First-principles data

LDA gives Bi6Sb3AsSe4 (P1) (remark: doubtful: it includes the strain energy of another functional's geometry) an alloy formation enthalpy from the C2/m parent compounds Bi3Sb2Se2 and Bi3As2Se2 of 3.595 meV atom⁻¹.